Computed values

Q: What does r2SCAN give for the (010) surface of Pb4SnSe2Te3 (C2/m) (8.9 Å film)?
A: The surface energy is 0.24 J/m².

Task: estimate the r2SCAN result for a neutral Fe vacancy (site 2 of 2) in LaFe (P63/mmc) (32-atom cell) (remark: doubtful).
Answer: net spin moment of the cell 20.08 μB

Task: estimate the HSE06 result for Mo substituting for Si in tetragonal SiS2 (I-42d) (1 in 8).
Answer: calculated widest gap near the Fermi level 1.419 eV and calculated gap between filled and empty levels 1.189 eV

Q: What does r2SCAN+SOC give for the LaIrRhSnP(100) surface (#129) (6.2 Å thick layer)?
A: The surface energy is 1.12 J/m².

Task: estimate the r2SCAN+D3(BJ) result for ordered Y$_4$Ge$_{2.5}$Sn$_{0.5}$ (#82).
Answer: energy of formation -1.03 eV per atom

Q: What does r2SCAN give for niobium incorporated on the vanadium sublattice in L10 VIr (#123) (1 in every 16 substituted)?
A: The lattice constant a is 2.746 Å, the lattice constant c is 3.660 Å, the mean distance from the doped site to its 12 nearest neighbours is 2.757 Å and the change in volume per atom is 1.151 %.

Task: estimate the PBEsol result for the (100) surface of HfZrCoSi2 (I-4m2) (7.6 Å film).
Answer: net moment 0.00 μB per atom

Task: estimate the PBE0-1/3 result for ordered In$_{0.25}$Ga$_{0.75}$As$_{0.5}$Sb$_{0.5}$ (#35).
Answer: calculated widest gap near the Fermi level 1.356 eV and calculated gap between filled and empty levels 1.356 eV

Task: estimate the PBEsol result for the gamma′-TaCo$_3$(311) surface (5.4 Å thick layer).
Answer: mean distance to the nearest neighbour 2.413 Å, distance between the film's outermost nuclei 4.183 Å and shortest distance between two atoms 2.366 Å

Task: estimate the PET-OMat-S (machine-learned potential) result for Cs2GeBr5I (I4mm).
Answer: shear modulus (Hill average) 3.56 GPa, Young's modulus (Hill average) 9.27 GPa, elastic constant C11 13.81 GPa, elastic constant C12 4.00 GPa, elastic constant C13 5.91 GPa and elastic constant C33 10.96 GPa

Task: estimate the r2SCAN+D3(BJ)-ATM result for MgLa$_2$Al intermetallic (#123).
Answer: calculated band gap 0.00 eV

Task: estimate the MACE-MPA-0 (machine-learned potential) result for the nickel niobium oxide NiNbO$_4$ (#12) (remark: without LO-TO splitting).
Answer: top optical phonon 842 cm⁻¹

Task: estimate the r2SCAN result for Sc4AgCu2Zn (R-3m).
Answer: density of states within about 0.4 eV of the Fermi level 0.755 states/eV per atom

Q: What does r2SCAN+SOC give for the HgInPSe(11$\bar{2}$0) surface (#160) (8.4 Å thick layer)?
A: The calculated band gap is 1.29 eV.

Task: estimate the HSE06 result for the aluminum nitride AlN (#136).
Answer: lattice constant a 5.281 Å, lattice constant c 3.097 Å, density 3.152 g/cm³, mean distance to the nearest neighbour 1.862 Å and shortest distance between two atoms 1.862 Å
Measurements on AlN (hexagonal, P63mc) find a density of 3.26 g/cm³ (theoretical).

Task: estimate the PBEsol result for the VGe$_2$O$_6$(001) surface (#15) (7.8 Å thick layer).
Answer: surface energy 1.28 J/m²

Q: What does r2SCAN+rVV10 give for K$_8$Au$_2$TeCl$_5$ (#42) (near configuration) (remark: doubtful: it includes the strain energy of another functional's geometry)?
A: The interaction energy of the pair (negative for attraction) is -2.055 eV.

Q: What does PET-OMAD-S (machine-learned potential) give for Ba4Mg4AlGa3 (I4mm)?
A: The volume is 29.9 Å³ per atom.

Q: What does HSE06 give for Cu2CdSnTe4 (I-42m)?
A: The calculated gap between filled and empty levels is 0.670 eV.

Task: estimate the PBEsol result for osmium incorporated on the iron sublattice in Mn$_3$FeAl$_4$ intermetallic (#123) (1 in every 4 substituted).
Answer: density of states within about 0.4 eV of the Fermi level 0.870 states/eV per atom, spin polarisation near the Fermi level -45.20 %, net spin moment of the cell 23.86 μB and largest spin moment on one atom 2.134 μB

Task: estimate the HSE06 result for a neutral chlorine vacancy (5-fold site) in Rb$_2$TaSCl$_5$ (#107) (36 atoms per supercell) (remark: doubtful).
Answer: net spin moment of the cell 1 μB

Q: What does HSEsol give for the ordered InAs$_{0.5}$Sb$_{0.5}$(100) surface (#12) (13.5 Å thick layer)?
A: The density of states within about 0.2 eV of the Fermi level is 0.419 states/eV per atom.

Task: estimate the AM05 result for the cesium cadmium nickel fluoride Cs$_2$CdNiF$_6$ (#225) (remark: not the ground state; doubtful: it includes the strain energy of another functional's geometry).
Answer: energy of formation -2.20 eV per atom

Task: estimate the PBEsol result for a neutral titanium-on-aluminum antisite defect (site 3 of 3) in TiCo$_3$Al$_2$ intermetallic (#65) (relative to the pure elements, supercell of 36 atoms).
Answer: defect formation energy 0.44 eV

Task: estimate the r2SCAN+SOC result for the (100) surface of zirconium tungsten nitride Zr$_3$W$_3$N$_4$ (#5) (7.8 Å thick layer) (remark: doubtful: it includes the strain energy of another functional's geometry).
Answer: surface energy 2.03 J/m²

Task: estimate the PBEsol result for a substitutional niobium dopant (11-fold site) in Ti (#191) (1 in every 48 substituted).
Answer: density of states within about 0.4 eV of the Fermi level 1.167 states/eV per atom

Task: estimate the PBEsol result for CaMgAuAl (C2/m).
Answer: volume 21.6 Å³ per atom

Task: estimate the HSE06 result for a (100) slab of Hf$_2$Co$_2$In intermetallic (roughly 7 angstroms thick, using the ordered phase's crystallographic axes, outermost cobalt atoms replaced by nickel).
Answer: calculated band gap 0.00 eV

Q: What does HSE06 give for zinc incorporated on the iron sublattice (site 4 of 5) in iron cobalt boride Fe$_5$Co$_3$B$_4$ (#8) (1 in every 15 substituted)?
A: The density of states within about 0.4 eV of the Fermi level is 0.276 states/eV per atom, the spin polarisation near the Fermi level is -13.98 %, the net spin moment of the cell is 50.88 μB and the largest spin moment on one atom is 3.109 μB.

Q: What does HSE06 give for gadolinium incorporated on the titanium sublattice in NiAs-type TiS (1 in every 18 substituted)?
A: The density of states within about 0.4 eV of the Fermi level is 0.300 states/eV per atom, the spin polarisation near the Fermi level is -8.71 %, the net spin moment of the cell is 5.376 μB and the largest spin moment on one atom is 6.919 μB.

Task: estimate the PBEsol result for Hf$_2$Ti$_3$CN$_4$ (#107) (remark: without LO-TO splitting).
Answer: top optical phonon 676 cm⁻¹

Q: What does rev-vdW-DF2 give for a neutral palladium vacancy (next to 2 Se and 4 Te) in ordered PdTe$_{1.5}$Se$_{0.5}$ (#4) (24 atoms per supercell)?
A: The calculated gap between filled and empty levels is 0.000 eV.